Computed values

crystal, space group, system, method, remark, result
perovskite CaTiO3 with 2 Na for Ca and 2 Nb for Ti in 8 formula units, -, "one quasi-random cell, stress-free, space group P1, pseudocubic axes a ≤ b ≤ c", r²SCAN+rVV10, not checked against measurements; the perovskite cell's tilts and polarity may come from its cation order; includes local shifts around the defects, mean polar displacement of Ti along a 0.004 Å; mean polar displacement of Ti along b 0.036 Å; mean polar displacement of Ti along c 0.104 Å
clean (110) face of TiO2 in the rutile structure, -, "surface Ti atom (bonded to 5 O, and to O of the adsorbate; 1.2 Å below the adsorbate-free surface's top heavy atom; one of 2 alike) beside reacted acetylacetone (enol) (split into C5H7O2 (on Ti) and H (on O)), coverage = 0.87/nm2", r²SCAN+rVV10, other products may be lower, shortest bond length Ti-O 1.93 Å; longest bond length Ti-O 1.98 Å; bond length Ti-O (to the adsorbate) 1.98 Å
clean InAs(111)B-2×2, -, "reaction In(CH3)3(g) → In(CH3)2* + CH3* (dissociative adsorption) at two atoms of one trimer (bare As and bare As), 1.92 nm² cell", r²SCAN+rVV10, this method missed its lab check on barriers, activation barrier (from the adsorbed state) 1.14 eV; transition-state energy (relative to the separated reactants) 0.46 eV; overall barrier (largest rise from any state to a later one) 1.14 eV
monoclinic Ga2O3, -, "complex formed by Ga-site Hf and Ga-site Be, charge +1, spin 1/2, on the Ga site with 4 O at a mean 1.84 Å and the Ga site with 6 O at a mean 2.00 Å, about C1 symmetry, nucleus: O with 1 Be at 1.60 Å and 2 Ga at 1.83 to 1.94 Å, 2.66 Å from the atom with the most spin", hybrid DFT (HSE06), -, isotropic ¹⁷O hyperfine coupling a -3.26 MHz; axial ¹⁷O hyperfine coupling b (A∥ = a + 2b) -4.39 MHz; quadrupole coupling eQVzz/h of ¹⁷O 5.56 MHz; field-gradient asymmetry η 0.43; net spin on the atom (in its Voronoi cell) 0.023 electrons; net s spin on the atom (in its PAW sphere) 0.001 electrons
phosphorus vacancy near the heterointerface of pseudomorphic In0.5Ga0.5P grown on GaAs(001), -, "3.5 angstroms inside the In0.5Ga0.5P from interface 1, at a site with 2 Ga and 2 In bonds", HISS, one site in one model; the same calculation in HSE06 missed its lab check, effective correlation energy U (charge 0) 0.16 eV
the aqueous cleavage of the Si-N bond of Si(OH)3-NHSi(NH2)3 (a cluster model of silicon nitride) by water (helped by H3PO4), -, "3 further explicit waters, etchant at 1 mol/L, an alternative to the lowest path found, associative path", PBE0-D3(BJ)/SMD//B3LYP-D4, this method missed its lab check; ωB97M-V's Si-N barriers are far below those from measured etch rates, Gibbs energy barrier at 25 °C (largest rise from the reactants or any minimum reached first) 77.3 kJ/mol
monoclinic HfO2, No. 14, "complex formed by Hf-site Lu and Hf-site Lu, total magnetization (μB): 0 for q = 0, 1 for q = -1, metastable minimum for q = -1", HISS, "one charge is never the lowest (negative U); the carrier changes its orbital on the way; one vibration describes it poorly; the host also self-traps holes; from an extrapolated curve; such barriers missed their lab check, and real ones can be far lower", Marcus capture barrier (hole capture at charge -1) 0.28 eV
CH3CH2OH adsorbate on Ru(0001) predosed with 1.3 hfac per square nanometre, -, "1.59 nm² cell, hfac: hexafluoroacetylacetonate", rev-vdW-DF2, -, net Bader charge on the adsorbate 0.11 e; work function change on adsorption -0.33 eV; highest harmonic wavenumber of the adsorbate 3080 cm-1